Relaxed structures from a DFT study of N on O's site next to Sc on Mg's site in MgO (Fm-3m)

They can include metastable forms and reference structures, such as a clean host or a free molecule. Learned potentials proposed many of the starting structures, and made any amorphous part.

A periodic cell (Mg79NO79Sc), relaxed in DD-r2SCAN (33.3% exact exchange):
160
Lattice="4.1658 8.3316 -8.3316 8.3316 8.3316 4.1658 8.3316 -8.3316 4.1658" pbc="T T T"
O 8.334 4.161 -6.246
Mg 4.168 6.22 -6.219
O 6.247 6.223 -6.222
Mg 6.286 8.332 -6.249
O 8.358 8.332 -6.221
O 8.328 2.084 -4.166
Mg 10.387 2.104 -4.166
O 12.468 2.109 -4.166
Mg 4.166 4.161 -4.16
O 6.248 4.162 -4.16
Mg 8.326 4.171 -4.165
O 10.411 4.17 -4.164
O 4.161 6.248 -4.16
Mg 6.251 6.247 -4.162
O 8.334 6.247 -4.16
O 12.498 6.25 -4.164
Mg 10.414 6.251 -4.164
O 6.247 8.332 -4.164
Mg 8.337 8.332 -4.161
O 10.421 8.332 -4.158
Mg 12.497 8.332 -4.164
O 8.334 10.416 -4.16
Mg 10.414 10.412 -4.164
O 12.498 10.414 -4.164
O 10.411 12.493 -4.164
O 12.468 14.555 -4.166
Mg 6.246 0 -2.081
O 8.327 0 -2.081
Mg 10.386 0 -2.062
O 12.467 0 -2.057
O 2.082 2.109 -2.109
Mg 4.169 2.084 -2.082
O 6.253 2.085 -2.084
Mg 8.325 2.085 -2.081
O 10.412 2.082 -2.083
Mg 12.5 2.112 -2.053
O 14.579 2.109 -2.056
O 4.168 4.171 -2.084
Mg 6.248 4.165 -2.082
O 8.331 4.166 -2.083
Mg 10.411 4.169 -2.081
O 12.494 4.171 -2.081
Mg 14.583 4.169 -2.08
O 16.666 4.171 -2.08
O 6.248 6.25 -2.083
Mg 8.332 6.248 -2.084
O 10.415 6.249 -2.081
O 14.581 6.249 -2.084
Mg 12.498 6.25 -2.081
Mg 6.248 8.332 -2.085
O 8.332 8.332 -2.083
Mg 10.417 8.332 -2.081
O 12.5 8.332 -2.082
Mg 14.579 8.332 -2.085
Mg 8.332 10.416 -2.084
O 10.415 10.414 -2.081
Mg 12.498 10.413 -2.081
O 14.581 10.414 -2.084
Mg 10.411 12.494 -2.081
O 12.494 12.493 -2.081
Mg 14.583 12.495 -2.08
O 10.413 -4.16 -0.005
Mg 6.247 -2.083 0.001
O 8.33 -2.082 0.001
Mg 10.41 -2.083 0.004
Sc 0.079 0 0
N 2.068 0 0.001
Mg 4.148 0 0.002
O 6.249 0 0.002
Mg 8.322 0 0.006
O 10.407 0 0.006
Mg 12.496 0 0.013
Mg 2.12 2.082 0.001
O 4.192 2.109 0.001
Mg 6.247 2.083 0.001
O 8.33 2.082 0.001
Mg 10.41 2.084 0.004
O 12.493 2.084 0.006
Mg 14.583 2.085 0.004
Mg 4.171 4.169 0
O 6.254 4.172 0
Mg 8.331 4.161 -0.005
O 10.413 4.16 -0.005
Mg 12.497 4.171 0.006
O 14.579 4.17 0.006
Mg 16.658 4.161 0.001
Mg 6.247 6.248 -0.005
O 8.33 6.248 -0.006
Mg 10.419 6.247 -0.002
O 12.5 6.247 -0.004
Mg 14.579 6.248 0.001
O 16.66 6.248 0
Mg 18.719 6.228 0
Mg 8.333 8.332 -0.013
O 10.415 8.332 0
Mg 12.503 8.332 -0.003
O 14.585 8.332 -0.006
Mg 16.649 8.332 -0.001
O 18.72 8.332 -0.001
Mg 10.419 10.417 -0.002
O 12.5 10.416 -0.004
Mg 14.579 10.415 0.001
Mg 6.246 -4.161 2.081
O 8.329 -4.16 2.082
Mg 10.417 -4.163 2.081
Mg 4.169 -2.083 2.085
O 6.253 -2.085 2.087
Mg 8.329 -2.081 2.084
O 10.413 -2.082 2.084
Mg 12.496 -2.084 2.084
Mg 6.247 0 2.086
O 8.33 0 2.086
Mg 10.41 0 2.085
O 12.494 0 2.083
Mg 4.169 2.083 2.085
O 6.253 2.085 2.087
Mg 8.329 2.081 2.084
O 10.413 2.082 2.084
Mg 12.496 2.084 2.084
O 14.58 2.082 2.082
Mg 6.246 4.162 2.081
O 8.329 4.161 2.082
Mg 10.417 4.163 2.081
O 12.5 4.161 2.082
Mg 14.58 4.167 2.084
O 16.663 4.166 2.083
O 6.248 6.249 2.082
Mg 8.335 6.22 2.054
O 10.413 6.223 2.057
Mg 12.501 6.248 2.083
O 14.584 6.247 2.082
Mg 16.657 6.247 2.085
O 18.743 6.25 2.083
O 8.302 8.332 2.057
Mg 10.453 8.332 2.085
O 12.524 8.332 2.058
Mg 8.331 -4.153 4.166
O 10.414 -4.165 4.166
Mg 10.414 -2.083 4.166
O 12.497 -2.081 4.165
O 10.413 0 4.165
Mg 12.492 0 4.16
O 14.575 0 4.16
Mg 10.414 2.084 4.166
O 12.497 2.082 4.165
Mg 14.578 2.084 4.161
O 16.661 2.084 4.16
Mg 8.331 4.153 4.166
O 10.414 4.165 4.166
Mg 12.502 4.163 4.166
O 14.586 4.16 4.166
Mg 16.663 4.171 4.161
Mg 10.452 6.25 4.167
O 12.524 6.223 4.167
Mg 12.493 -2.085 6.246
O 12.494 0 6.245
Mg 14.553 0 6.227
Mg 12.493 2.086 6.246
O 14.579 2.083 6.248
Mg 16.667 2.112 6.219

A periodic cell (Mg79NO79Sc, charge +2, net moment 2 μB), relaxed in r2SCAN:
160
Lattice="4.2038 8.4076 -8.4076 8.4076 8.4076 4.2038 8.4076 -8.4076 4.2038" pbc="T T T"
O 8.404 4.205 -6.306
Mg 4.198 6.271 -6.271
O 6.302 6.334 -6.335
O 8.407 8.408 -6.3
Mg 6.344 8.408 -6.173
O 8.403 2.103 -4.203
Mg 10.459 2.148 -4.204
O 2.105 4.199 -4.199
Mg 4.205 4.198 -4.197
O 6.302 4.211 -4.209
Mg 8.4 4.212 -4.203
O 10.512 4.204 -4.206
Mg 12.604 4.243 -4.204
O 4.209 6.31 -4.206
Mg 6.309 6.297 -4.175
O 8.401 6.308 -4.208
Mg 10.51 6.311 -4.205
O 6.303 8.408 -4.18
Mg 8.425 8.408 -4.182
O 10.509 8.408 -4.205
O 8.401 10.507 -4.208
Mg 10.51 10.505 -4.205
O 10.513 12.611 -4.206
Mg 12.604 12.572 -4.204
Mg 6.317 0 -2.105
O 8.406 0 -2.104
Mg 10.46 0 -2.057
O 12.624 0 -2.114
O 2.099 2.074 -2.072
Mg 4.219 2.106 -2.103
O 6.305 2.102 -2.1
Mg 8.4 2.107 -2.099
O 10.517 2.095 -2.11
Mg 12.606 2.137 -2.067
O 14.709 2.074 -2.131
O 4.2 4.202 -2.098
Mg 6.308 4.204 -2.098
O 8.41 4.204 -2.103
Mg 10.506 4.211 -2.102
O 12.616 4.201 -2.106
Mg 14.716 4.233 -2.093
O 16.811 4.202 -2.103
O 6.307 6.304 -2.096
Mg 8.409 6.303 -2.104
O 10.51 6.303 -2.107
Mg 12.612 6.312 -2.105
O 14.711 6.31 -2.098
Mg 16.806 6.306 -2.104
O 8.409 8.408 -2.103
Mg 10.515 8.408 -2.114
O 12.612 8.408 -2.104
Mg 14.71 8.408 -2.106
O 16.812 8.408 -2.099
Mg 8.409 10.512 -2.104
O 10.51 10.512 -2.107
Mg 12.612 10.503 -2.105
O 14.711 10.506 -2.098
Mg 16.806 10.509 -2.104
Mg 10.506 12.605 -2.102
O 12.616 12.614 -2.106
Mg 14.716 12.583 -2.093
Mg 6.322 -2.109 0.002
O 8.414 -2.103 -0.001
Mg 10.507 -2.103 0.006
N 2.153 0 0
Mg 4.288 0 0.005
O 6.318 0 0.001
Mg 8.405 0 0.009
O 10.516 0 -0.003
Mg 12.603 0 0.037
O 4.203 2.107 0.002
Mg 6.322 2.109 0.002
O 8.414 2.103 -0.001
Mg 10.507 2.103 0.006
O 12.617 2.098 -0.003
Mg 14.716 2.11 0.029
Mg 2.138 2.235 0.001
Mg 4.222 4.228 0.001
O 6.31 4.206 0.004
Mg 8.41 4.198 -0.006
O 10.513 4.209 0.005
Mg 12.613 4.209 0.007
O 14.71 4.197 -0.005
Mg 16.808 4.196 0.001
Mg 6.306 6.304 -0.005
O 8.416 6.31 0.004
Mg 10.515 6.297 -0.028
O 12.606 6.307 0.004
Mg 14.71 6.306 0.001
O 16.81 6.305 0.001
Mg 18.866 6.259 0
Mg 8.403 8.408 -0.035
O 10.509 8.408 -0.023
Mg 12.628 8.408 -0.023
O 14.709 8.408 0.003
Mg 16.783 8.408 -0.001
O 18.899 8.408 0
Sc 20.943 8.408 -0.002
Mg 10.515 10.518 -0.027
O 12.606 10.508 0.004
Mg 14.71 10.509 0.001
Mg 10.544 8.408 1.97
Mg 6.305 -4.197 2.099
O 8.415 -4.206 2.107
Mg 10.515 -4.174 2.095
Mg 4.22 -2.106 2.106
O 6.308 -2.101 2.1
Mg 8.41 -2.095 2.102
O 10.513 -2.098 2.1
Mg 12.612 -2.099 2.109
Mg 6.322 0 2.111
O 8.411 0 2.101
Mg 10.507 0 2.107
O 12.613 0 2.107
Mg 14.713 0 2.111
Mg 4.22 2.106 2.106
O 6.308 2.102 2.1
Mg 8.41 2.095 2.102
O 10.513 2.098 2.1
Mg 12.612 2.099 2.109
O 14.715 2.104 2.108
Mg 6.305 4.197 2.099
O 8.415 4.206 2.107
Mg 10.515 4.174 2.095
O 12.608 4.206 2.106
Mg 14.715 4.204 2.105
O 16.817 4.204 2.101
O 6.313 6.314 2.112
Mg 8.403 6.27 2.068
O 10.506 6.334 2.132
Mg 12.627 6.301 2.1
O 14.712 6.305 2.104
Mg 16.808 6.301 2.105
O 18.925 6.313 2.093
O 8.418 8.408 2.112
O 12.607 8.408 2.102
O 8.419 -6.315 4.204
O 10.508 -4.179 4.205
O 8.407 -2.097 4.202
Mg 10.51 -2.086 4.204
O 12.616 -2.097 4.208
Mg 8.41 0 4.203
O 10.51 0 4.204
Mg 12.603 0 4.198
O 14.721 0 4.207
O 8.407 2.097 4.202
Mg 10.51 2.086 4.204
O 12.616 2.097 4.208
Mg 14.713 2.104 4.199
O 16.823 2.098 4.208
O 10.508 4.179 4.205
Mg 12.629 4.18 4.205
O 14.718 4.201 4.208
Mg 16.817 4.209 4.198
Mg 10.546 6.172 4.204
O 8.419 6.316 4.204
O 12.61 6.3 4.205
Mg 14.663 0 6.261
O 14.721 2.094 6.316
Mg 16.81 2.138 6.272

A periodic cell (Mg79NO79Sc, charge +1, net moment 1 μB), relaxed in r2SCAN:
160
Lattice="4.2038 8.4076 -8.4076 8.4076 8.4076 4.2038 8.4076 -8.4076 4.2038" pbc="T T T"
O 8.411 4.199 -6.302
Mg 4.199 6.268 -6.268
O 6.303 6.28 -6.28
Mg 8.422 6.297 -6.295
O 8.422 8.401 -6.29
Mg 6.345 8.365 -6.241
O 8.406 2.101 -4.203
Mg 10.47 2.137 -4.205
Mg 4.204 4.199 -4.198
O 6.306 4.198 -4.196
Mg 8.404 4.208 -4.2
O 10.511 4.205 -4.202
O 4.201 6.307 -4.2
Mg 6.309 6.291 -4.186
O 8.41 6.303 -4.198
Mg 10.511 6.309 -4.201
O 12.612 6.308 -4.202
O 6.303 8.402 -4.197
Mg 8.42 8.405 -4.193
O 10.513 8.408 -4.2
O 8.402 10.506 -4.209
Mg 10.508 10.505 -4.205
O 10.508 12.609 -4.206
Mg 12.607 12.586 -4.201
O 12.601 14.709 -4.199
Mg 6.309 0.001 -2.103
O 8.405 0 -2.102
Mg 10.469 -0.001 -2.067
O 12.601 -0.005 -2.099
O 2.099 2.128 -2.127
Mg 4.218 2.111 -2.109
O 6.31 2.103 -2.101
Mg 8.402 2.106 -2.098
O 10.514 2.098 -2.105
Mg 12.611 2.129 -2.075
O 14.708 2.068 -2.136
O 4.206 4.208 -2.102
Mg 6.309 4.203 -2.098
O 8.412 4.204 -2.099
Mg 10.508 4.21 -2.098
O 12.614 4.201 -2.104
Mg 14.715 4.212 -2.105
O 6.308 6.305 -2.097
Mg 8.411 6.304 -2.101
O 10.512 6.306 -2.099
Mg 12.612 6.31 -2.101
O 14.711 6.305 -2.102
Mg 6.305 8.406 -2.1
O 8.408 8.408 -2.103
Mg 10.514 8.41 -2.106
O 12.613 8.408 -2.101
Mg 14.711 8.407 -2.105
Mg 8.406 10.511 -2.106
O 10.508 10.511 -2.106
Mg 12.612 10.506 -2.103
O 14.714 10.507 -2.101
Mg 10.504 12.607 -2.103
O 12.609 12.608 -2.103
Mg 14.717 12.594 -2.086
Mg 6.311 -2.106 0.002
O 8.408 -2.101 -0.002
Mg 10.504 -2.102 0.004
N 2.116 0 0
Mg 4.242 0.001 0.003
O 6.311 0 0.001
Mg 8.401 0 0.008
O 10.509 0.001 0.001
Mg 12.606 -0.003 0.024
O 4.218 2.118 -0.005
Mg 6.313 2.106 0.001
O 8.412 2.103 0.001
Mg 10.507 2.105 0.007
O 12.613 2.099 -0.003
Mg 14.715 2.097 0.008
Mg 2.141 2.168 -0.042
Mg 4.216 4.215 -0.002
O 6.313 4.209 0.003
Mg 8.41 4.201 -0.002
O 10.512 4.211 0.009
Mg 12.612 4.209 0.006
O 14.709 4.194 -0.009
Mg 16.806 4.194 -0.003
Mg 6.305 6.304 -0.004
O 8.414 6.311 0.005
Mg 10.515 6.31 -0.007
O 12.608 6.307 0.004
Mg 14.709 6.304 -0.001
O 16.809 6.304 -0.001
Mg 18.876 6.27 0
Mg 8.405 8.41 -0.024
O 10.508 8.413 -0.006
Mg 12.623 8.41 -0.01
O 14.714 8.407 -0.002
Mg 16.791 8.407 -0.001
O 18.898 8.407 0
Sc 21.001 8.407 -0.001
Mg 10.513 10.524 -0.017
O 12.613 10.511 -0.003
Mg 14.713 10.509 0.002
Mg 10.547 8.45 2.038
Mg 6.304 -4.198 2.099
O 8.406 -4.2 2.102
Mg 10.513 -4.186 2.088
O 6.31 -2.104 2.105
Mg 8.407 -2.098 2.102
O 10.509 -2.099 2.101
Mg 12.611 -2.102 2.105
Mg 6.312 -0.001 2.109
O 8.409 0 2.103
Mg 10.506 0 2.105
O 12.61 0 2.104
Mg 4.211 2.096 2.097
O 6.309 2.102 2.102
Mg 8.409 2.098 2.103
O 10.511 2.102 2.103
Mg 12.611 2.102 2.104
O 14.711 2.101 2.1
O 4.199 4.201 2.1
Mg 6.303 4.198 2.099
O 8.413 4.207 2.107
Mg 10.514 4.195 2.107
O 12.608 4.206 2.104
Mg 14.712 4.203 2.101
O 16.813 4.204 2.097
O 6.309 6.311 2.108
Mg 8.408 6.279 2.076
O 10.506 6.339 2.137
Mg 12.618 6.311 2.108
O 14.713 6.304 2.101
Mg 16.806 6.302 2.104
O 18.917 6.31 2.096
O 8.397 8.412 2.098
O 12.624 8.414 2.089
O 8.399 -6.303 4.199
Mg 8.404 -4.179 4.202
O 10.507 -4.196 4.199
Mg 10.509 -2.096 4.202
O 12.613 -2.1 4.206
Mg 8.408 0 4.205
O 10.509 0 4.204
Mg 12.604 0 4.197
O 14.714 0 4.202
O 8.408 2.1 4.204
Mg 10.51 2.096 4.205
O 12.613 2.1 4.205
Mg 14.71 2.104 4.196
O 16.814 2.102 4.199
O 10.508 4.196 4.21
Mg 12.623 4.193 4.206
O 14.717 4.2 4.204
Mg 16.813 4.211 4.195
O 18.916 4.211 4.196
Mg 10.546 6.239 4.247
O 12.624 6.292 4.211
Mg 12.603 -2.105 6.302
O 12.608 -0.001 6.305
Mg 14.673 0.001 6.27
Mg 12.605 2.103 6.303
O 14.716 2.098 6.309
Mg 16.812 2.14 6.267

A periodic cell (Mg79NO79Sc), relaxed in r2SCAN:
160
Lattice="4.2038 8.4076 -8.4076 8.4076 8.4076 4.2038 8.4076 -8.4076 4.2038" pbc="T T T"
O 8.41 4.199 -6.303
Mg 4.206 6.278 -6.277
O 6.304 6.281 -6.28
Mg 6.341 8.408 -6.306
O 8.433 8.408 -6.279
O 8.404 2.103 -4.204
Mg 10.484 2.119 -4.204
O 12.583 2.128 -4.204
Mg 4.204 4.199 -4.198
O 6.305 4.2 -4.198
Mg 8.403 4.208 -4.203
O 10.506 4.208 -4.202
O 4.2 6.305 -4.199
Mg 6.308 6.304 -4.201
O 8.41 6.304 -4.198
Mg 10.509 6.308 -4.202
O 12.612 6.307 -4.202
O 6.304 8.408 -4.203
Mg 8.413 8.408 -4.199
O 10.515 8.408 -4.196
Mg 12.611 8.408 -4.202
O 8.41 10.511 -4.198
Mg 10.509 10.507 -4.202
O 12.612 10.509 -4.202
O 10.506 12.608 -4.202
O 12.583 14.688 -4.204
Mg 6.303 0 -2.1
O 8.402 0 -2.1
Mg 10.483 0 -2.085
O 12.582 0 -2.076
O 2.101 2.127 -2.127
Mg 4.207 2.103 -2.102
O 6.309 2.104 -2.103
Mg 8.401 2.104 -2.1
O 10.507 2.101 -2.102
Mg 12.614 2.13 -2.074
O 14.712 2.127 -2.076
O 4.206 4.209 -2.103
Mg 6.305 4.203 -2.101
O 8.407 4.204 -2.102
Mg 10.506 4.207 -2.101
O 12.608 4.208 -2.1
Mg 14.716 4.206 -2.099
O 16.818 4.209 -2.099
O 6.305 6.307 -2.102
Mg 8.408 6.305 -2.103
O 10.51 6.306 -2.1
Mg 12.612 6.307 -2.1
O 14.713 6.306 -2.103
Mg 6.305 8.408 -2.104
O 8.408 8.408 -2.102
Mg 10.512 8.408 -2.1
O 12.613 8.408 -2.101
Mg 14.712 8.408 -2.104
Mg 8.408 10.511 -2.103
O 10.51 10.509 -2.1
Mg 12.612 10.508 -2.1
O 14.713 10.51 -2.103
Mg 10.506 12.609 -2.101
O 12.608 12.607 -2.1
Mg 14.716 12.609 -2.099
O 10.508 -4.198 -0.005
Mg 6.304 -2.102 0.001
O 8.406 -2.101 0.001
Mg 10.505 -2.102 0.004
Sc 0.088 0 0
N 2.086 0 0.001
Mg 4.186 0 0.002
O 6.305 0 0.002
Mg 8.399 0 0.005
O 10.503 0 0.005
Mg 12.61 0 0.013
Mg 2.138 2.101 0.001
O 4.229 2.127 0.001
Mg 6.304 2.102 0.001
O 8.406 2.101 0.001
Mg 10.505 2.102 0.004
O 12.607 2.103 0.005
Mg 14.716 2.104 0.003
Mg 4.209 4.207 0
O 6.311 4.21 0
Mg 8.407 4.199 -0.005
O 10.508 4.198 -0.005
Mg 12.611 4.209 0.005
O 14.712 4.208 0.005
Mg 16.81 4.2 0.001
Mg 6.304 6.305 -0.004
O 8.406 6.305 -0.005
Mg 10.513 6.304 -0.002
O 12.614 6.304 -0.004
Mg 14.712 6.305 0.001
O 16.811 6.305 0
Mg 18.892 6.289 0
Mg 8.409 8.408 -0.013
O 10.509 8.408 0
Mg 12.617 8.408 -0.003
O 14.718 8.408 -0.006
Mg 16.8 8.408 -0.001
O 18.887 8.408 -0.001
Mg 10.513 10.512 -0.002
O 12.614 10.511 -0.004
Mg 14.712 10.51 0.001
Mg 6.303 -4.2 2.101
O 8.405 -4.199 2.101
Mg 10.512 -4.201 2.1
Mg 4.207 -2.102 2.104
O 6.31 -2.104 2.106
Mg 8.405 -2.1 2.103
O 10.508 -2.101 2.103
Mg 12.61 -2.103 2.103
Mg 6.304 0 2.105
O 8.406 0 2.105
Mg 10.505 0 2.104
O 12.608 0 2.102
Mg 4.207 2.103 2.104
O 6.31 2.104 2.106
Mg 8.405 2.1 2.103
O 10.508 2.101 2.103
Mg 12.61 2.103 2.103
O 14.713 2.101 2.102
Mg 6.303 4.2 2.101
O 8.405 4.199 2.101
Mg 10.512 4.201 2.1
O 12.614 4.199 2.101
Mg 14.713 4.204 2.103
O 16.815 4.204 2.102
O 6.305 6.307 2.101
Mg 8.411 6.278 2.074
O 10.508 6.281 2.077
Mg 12.615 6.305 2.102
O 14.717 6.304 2.101
Mg 16.809 6.304 2.104
O 18.915 6.307 2.102
O 8.38 8.408 2.076
Mg 10.546 8.408 2.104
O 12.637 8.408 2.078
Mg 8.407 -4.191 4.204
O 10.508 -4.203 4.204
Mg 10.509 -2.102 4.204
O 12.611 -2.101 4.203
O 10.508 0 4.203
Mg 12.606 0 4.199
O 14.709 0 4.198
Mg 10.509 2.103 4.204
O 12.611 2.101 4.203
Mg 14.711 2.103 4.199
O 16.813 2.103 4.199
Mg 8.407 4.191 4.204
O 10.508 4.203 4.204
Mg 12.616 4.201 4.204
O 14.719 4.198 4.204
Mg 16.815 4.209 4.199
Mg 10.545 6.307 4.205
O 12.637 6.281 4.205
Mg 12.607 -2.104 6.303
O 12.607 0 6.301
Mg 14.688 0 6.288
Mg 12.607 2.104 6.303
O 14.713 2.101 6.305
Mg 16.819 2.13 6.278
